Computed values

rev-vdW-DF2 gives SiI2OCH(CH3)2* on Si-terminated C54-TiSi2(111) a net Bader charge on the adsorbate of -0.69 e, a work function change on adsorption (one adsorbate per 1.36 nm²) of -0.16 eV and a highest harmonic wavenumber of the adsorbate of 3026 cm-1.

HSE06 on r²SCAN+rVV10 geometries predicts that Sr-doped monoclinic HfO2 (P21/c) with Sr on 6.25% of cation sites and charge-compensating vacancies on 3.12% of O sites (clamped to the polar phase's (001) plane at +2% biaxial strain, in its own lowest orientation, one quasi-random Hf30Sr2O62 cell) (remark: not checked against measurements) has a theoretical band gap (counting any defect levels) of 5.05 eV.

HSE06 ΔSCF on r²SCAN+rVV10 geometries predicts that an O atom (bonded to C and V; one of 3 alike) of gaseous triisopropoxooxovanadium (VO(OiPr)3) (isolated molecule) (remark: its lab check passed, but lacked some of these elements) has a core-level O 1s binding energy (from the vacuum level, calibrated to one measured line) of 536.85 eV and a core-level O 1s binding-energy shift (relative to O bonded to 2 H in gaseous H2O) of -3.05 eV.

HSE06 predicts that oxygen interstitial (O_i) in a-In-Ga-Zn-O with In:Ga:Zn = 3:2:1 (at a site where it rests at charge 0 as a peroxide ion, with O bonded to In at 2.35 Å, In at 2.38 Å, In at 2.44 Å, and O bonded to In at 2.13 Å, In at 2.17 Å, In at 2.43 Å, Fermi level at the conduction band minimum, against ½O2) (remark: a learned potential made the glass; not checked against measurements, and a related check on crystals missed; a single hole may be bound too weakly; one site in one model) has a formation energy (charge -1) of 0.19 eV.

r2SCAN gives a Zn atom (bonded to 4 O; 3.69 Å from the defect) at an O vacancy (charge +2; the missing O was bonded to 2 In, 1 Ga and 1 Zn; nearest metals In at 2.4 Å, In at 2.5 Å, Zn at 2.5 Å, Ga at 2.9 Å and Ga at 3.4 Å) in amorphous InGaZnO4 (cooled at 3 K/ps) (remark: such values missed their lab check; a learned potential made the glass; the sign means little, as η is near 1) a quadrupole coupling C_Q of ⁶⁷Zn of 34.2 MHz and a field-gradient asymmetry η of 0.97.

r²SCAN molecular dynamics gives the N primary knock-on atom (PKA) in Si3N4 (β-Si3N4 structure, off the threefold axes, bonded to 3 Si, 182-atom cell at 0 K, kicked about 3° off the line of one of its bonds, towards that neighbour, 3° from pointing at a bonded neighbour, 90° from the c axis, on a line that passes 0.1 Å from the Si atom 1.7 Å ahead, one trajectory after a recoil of 46.9 eV) a potential energy over the perfect crystal's (at 26.1 fs) of 25.79 eV, a potential energy over the perfect crystal's (at 38.65 fs) of 33.34 eV, a potential energy over the perfect crystal's (at 59.4 fs) of 35.29 eV, a potential energy over the perfect crystal's (at 86.71 fs) of 28.09 eV, a potential energy over the perfect crystal's (at 129.64 fs) of 24.83 eV and a potential energy over the perfect crystal's (at 195.66 fs) of 22.88 eV.

r²SCAN+rVV10 gives tricarbonyl(trimethylenemethane)ruthenium adsorbed on a full inhibitor layer of acetic acid (bound by AcOH + OH* → C2H3O2* + H2O; 0.7 per nm²) on methylated amorphous SiO2 (a model of SiOCH), with 2.8 Si-CH3 and 1.4 OH per nm² (1.45 nm² cell) (remark: one patch of a glass that a learned potential made; the slab may have a lower form) a shortest distance from the molecule's H to the surface's Si of 2.95 Å, a height of the precursor's Ru above the undisturbed layer's top heavy atom of 1.2 Å and a net Bader charge of the adsorbed molecule of 0.00 e.

RPBE + Boltzmann transport with electron-phonon scattering predicts that β-LiAl (remark: the same calculation in r2SCAN missed its lab check on Hall coefficients for a constant mean free path) has an ordinary weak-field Hall coefficient at 295 K (negative if electron-like) of 16.8 ×10⁻¹⁰ m³/C and a phonon-limited Hall mobility at 295 K of 47 cm²/(V s).

r²SCAN+rVV10 predicts that a cluster of 6 Bi atoms on a WSe2 monolayer (unreacted with the surface) (remark: this method missed its lab check; the program warned about an electronic state) has an energy of the heaped or upright form less the flat-lying form of -2.12 eV.

r²SCAN+rVV10 predicts that a free-standing (211) slab of antipolar orthorhombic (Pbca) Hf0.5Zr0.5O2 with 3 cation layers (indexed on a 10.0 × 5.2 × 5.1 Å cell, Hf and Zr in alternate planes, bare) (remark: not checked against measurements) has a mean cation Bader charge in cation layer 1 (counted from the surface, mean of both faces) of 2.64 e and a mean cation Bader charge in cation layer 2 (counted from the surface, mean of both faces) of 2.67 e.

a collision-limit estimate on PBE0-D3(BJ) with Lindemann falloff gives the gas-phase reaction CHICO → CHCO + I (remark: not checked against measurements) a log10 of an upper bound on the rate constant in s⁻¹ (300 °C, in 100 Pa of N2) of -7.7.

LAK on r²SCAN geometries predicts that a Zn atom (bonded to 4 O; 3.15 Å from the defect) at an O vacancy (charge 0; the missing O was bonded to 2 Ga and 1 Zn; nearest metals Ga at 1.6 Å, Ga at 1.6 Å, Zn at 2.4 Å, Zn at 3.2 Å and Zn at 3.6 Å) in amorphous mixed oxide of indium, gallium and zinc in the atomic proportions 1:1:2 (remark: such values missed their lab check; a learned potential made the glass) has a quadrupole coupling C_Q of ⁶⁷Zn of -16.2 MHz.

scalar-relativistic r²SCAN gives an isolated pair of neutral C and K atoms (lowest electronic state found, spin-unrestricted) an expectation value of S² (1.4 Å apart) of 0.76, an expectation value of S² (1.5 Å apart) of 0.76, an expectation value of S² (1.6 Å apart) of 0.76, an expectation value of S² (1.8 Å apart) of 3.76, an expectation value of S² (2 Å apart) of 3.76 and an expectation value of S² (2.2 Å apart) of 3.75.

ωB97M-V//PBE0-D3(BJ) gives the gas-phase reaction Ge2H6 + HF → GeH3F + GeH4 (remark: not checked against measurements; the barrier from the reactants' complex may be much higher) an activation enthalpy at 298 K (one step, from separated reactants) of 176.4 kJ/mol, a Gibbs energy of activation at 298 K and 1 bar (one step, from separated reactants) of 211 kJ/mol, a Gibbs energy of activation at 500 K and 1 bar (one step, from separated reactants) of 235 kJ/mol and a Gibbs energy of activation at 700 K and 1 bar (one step, from separated reactants) of 259 kJ/mol.

r²SCAN+rVV10 predicts that antipolar orthorhombic (Pbca) ZrO2 doped with 3.12 cat.% Mg, charge-compensated by oxygen vacancies on 1.56% of the O sites (clamped to the polar phase's (111) plane at 0% biaxial strain, in its own lowest orientation, one quasi-random Zr31MgO63 cell) has a volume per cation site of 33.80 Å³ and a mean in-plane stress (positive if tensile) of 1.5 GPa.

r²SCAN on HSE06 geometries predicts that the point defect Cl_As in GaAs (charge +1, spin 1/2, about C3v symmetry, nucleus: Ga with 3 As at 2.45 to 2.46 Å, with the most spin) (remark: this charge is never the stable one) has a net spin on the atom (in its Voronoi cell) of 0.407 electrons.

rev-vdW-DF2 predicts that adsorbed MoO2 on Mo(321) has a shortest bond from adsorbate Mo to surface Mo of 2.42 Å, a shortest bond from adsorbate O to surface Mo of 2.04 Å and a longest Mo-O bond length within the adsorbate of 2.02 Å.

r²SCAN+rVV10 predicts that a 5-atom Co cluster on monolayer MoSe2 (lowest heaped or upright form) has a shortest Co-Co distance within the cluster of 2.25 Å, a shortest distance to a surface Se atom of 2.26 Å, a net Bader charge on the cluster of 0.79 e, a net Hirshfeld spin moment on the cluster of 9.1 μB and an adhesion energy against the free cluster frozen in this shape (positive if bound) of 3.57 eV.

transition-state theory on r²SCAN-D4//PBE0-D3(BJ) predicts that the gas-phase reaction TaF4(NEtMe) → TaF4(NHMe) + C2H4 (remark: not checked against measurements) has a log10 of the high-pressure rate constant in s⁻¹ (200 °C) of -16.7, a log10 of the high-pressure rate constant in s⁻¹ (300 °C) of -11.3 and a log10 of the high-pressure rate constant in s⁻¹ (400 °C) of -7.6.

r2SCAN gives a carbon dangling bond (three silicon neighbors) with added hydrogen near the interface between SiO2 and the polar faces of 4H-SiC (1.0 Å into the 4H-SiC from interface 2, the C face, (000-1), of 4H-SiC against SiO2) (remark: one site in one model; a lower structure may be missing; the same calculation in HSE06 missed its lab check) a passivation reaction energy (negative if exothermic) exchanging atoms with H2 molecules (Fermi level at mid-gap of 4H-SiC) of -2.08 eV.

ωB97M-V/C-PCM//B3LYP-D4 predicts that Si–O bond cleavage in Si(OH)3-OHf(OH)3 (hafnium silicate cluster model) by HF with H3O⁺ in aqueous solution (3 further explicit waters, etchant at 1 mol/L, its parts already together, associative path) (remark: this method missed its lab check; a structure keeps a stray imaginary mode; includes the metal's uptake of water; the metal may hold too few waters; forms with a further bridge, which can be much lower, were left out) has a Gibbs energy of the first transition state relative to the separated reactants (Si-F forms and H transfer, 25 °C) of -66.8 kJ/mol.

PBE0-D3(BJ)//ωB97X-D3(BJ) gives the W⁻ + PF3 channel in DEA to W(PF3) in the gas phase (remark: not checked against measurements; includes a large, rough spin-orbit shift; a ground state's spin is unsure) a thermochemical threshold energy at 0 K of 0.25 eV.

r²SCAN+rVV10 predicts that the etch reaction ZnO(s) + 2 HCl(g) + en(g) → ZnCl2(en)(g) + H2O(g) (en = ethylenediamine) of bulk ZnO (P63mc) has an overall reaction energy per atom removed of -1.67 eV.

PBEsol on rescaled r²SCAN geometries predicts that a free-standing 0.65 nm thick (0001) film of Os (P63/mmc) (3 atomic layers, 300 K, current along [11-20]) (remark: not checked against measurements) has a ballistic conductance per width of 12.5 G₀/nm, a ballistic conductance per cross-sectional area of 1.50 ×10¹⁵ S/m², a ratio to the bulk's ballistic conductance per area of 1.26 and a ratio to the bulk's conductivity (at the same constant relaxation time) of 1.09.